Compound, Space group, System, Theory, Remark, Result
ligand exchange reaction [Al(H2O)6]³⁺ + C2H3O2⁻ → [Al(C2H3O2)(H2O)5]²⁺ + H2O in water, -, "ligand, in any protonation state: acetate", r²SCAN-D4/SMD//B3LYP-D4 with no outer waters, the same calculation in ωB97M-V/SMD missed its lab check; the method's mean absolute error on like measurements is 8.8 log units, log10 of the association constant at 25 °C 14.4
3C-silicon carbide, -, "substitutional Zn impurity at the Si site, defect charge -2, conc. 1E20 cm-3, temp. 300 K, relaxation-time approx., w/o free-carrier scattering", r²SCAN + T-matrix and Boltzmann transport, this method missed its lab check on dopants that give free carriers; the defect's scattering is probably a little low; may not be converged in the phonon mesh, phonon frequency at 50% cumulative lattice thermal conductivity 2.2 THz; mean free path below which phonons carry 50% of the heat 2100 nm
cubic yttrium(III) oxide, "Ia-3, no. 206", "substitutional Pd impurity at the Y site, lattice site of multiplicity 8 and Wyckoff letter a, bonded to 6 O, bond lengths averaging 2.28 Å", r²SCAN with HSE06 band edges, less sure for a partly filled d or f shell; the host's gap may be too narrow, charge-state transition level (+/0) referenced to the VBM 2.40 eV; charge-state transition level (+/0) under the CBM 3.25 eV; charge-state transition level (0/-) referenced to the VBM 2.69 eV; charge-state transition level (0/-) under the CBM 2.96 eV
the gas-phase oxidative addition Co(CO)2(NO) + HCl → CoHCl(CO)2(NO), -, -, PBE0-D3(BJ)//ωB97X-D3(BJ), the same calculation in ωB97M-V missed its lab check on activation energies; spin-contaminated, ΔH‡(298 K) relative to separated reactants on the singlet surface 14.5 kJ mol⁻¹
"polar orthorhombic (Pca21) ZrO2 with La on 6.25% of the cation sites, Ce on 3.12% of the cation sites and compensating vacancies on 1.56% of the O sites", -, "stress-free, one quasi-random Zr29La2CeO63 cell", r²SCAN+rVV10, -, cell volume per cation 34.81 Å^3; mean polar displacement of the anions from their fluorite sites 0.261 angstrom
rhombohedral PZT 50/50, "R3m, no. 160", "substitutional Hf impurity at the Pb site, lattice site of multiplicity 3 and Wyckoff letter a, bonded to 9 O, bond lengths averaging 2.77 Å", hybrid DFT (HSE06), -, distance between Hf and its nearest neighbor O in the +2 charge state 1.97 angstrom; magnitude of the Hf displacement from its lattice site for defect charge +2 0.68 angstrom; distance between Hf and its nearest neighbor O in the +1 charge state 1.97 angstrom; magnitude of the Hf displacement from its lattice site for defect charge +1 0.70 angstrom
amorphous SiO2 with 4.1 OH per nm², -, "reaction O-[C4H12NSi]* + Zr(NMe2)4 → O-Zr(NMe2)3* + [C4H12NSi]NMe2 (Zr(NMe2)4 = tetrakis(dimethylamido)zirconium) at a full inhibitor layer of bis(dimethylamino)dimethylsilane (bound by SiMe2(NMe2)2 + H* → SiC4H12N* + C2H7N; 2.1 per nm²), 1.45 nm² cell, gas at 10 Pa", transition-state theory on rev-vdW-DF2//r²SCAN+rVV10, not checked against measurements; an unconfirmed saddle; one patch of a glass that a learned potential made; the slab has a lower form; with estimated vibrations, "lg(k/s⁻¹) for the reaction starting from the adsorbed state, 250 °C -10.6"
GaN(10-10) (clean surface), -, "etch step CH2F2(g) → CH2F (on 1 N) + F (on 1 Ga) (CH2F2 breaking its C-F bond), 0.99 nm² surface cell", transition-state theory on rev-vdW-DF2//r²SCAN+rVV10, not checked against measurements, decadic logarithm of the barrier-crossing frequency per vacant site in s⁻¹ from the gas at 1 Torr and 25 °C -10.4; decadic logarithm of the barrier-crossing frequency per vacant site in s⁻¹ from the gas at 1 Torr and 250 °C -5.0; decadic logarithm of the barrier-crossing frequency per vacant site in s⁻¹ from the gas at 1 Torr and 600 °C -2.0; log10(k/s⁻¹) for barrier crossing from the adsorbed state at 25 °C -7.3; log10(k/s⁻¹) for barrier crossing from the adsorbed state at 250 °C 1.4; log10(k/s⁻¹) for barrier crossing from the adsorbed state at 600 °C 6.1